| crystal | system | functional | remark | solute binding energy at the most stable site relative to a substitutional site in bulk RuAl, negative if bound [eV] |
|---|---|---|---|---|
| Cl substituting for Ru at the Σ7 (321)[-111] symmetric tilt grain boundary in CsCl-type RuAl | areal solute density 1/1.00 nm⁻² | r²SCAN | not checked against measurements | -1.64 |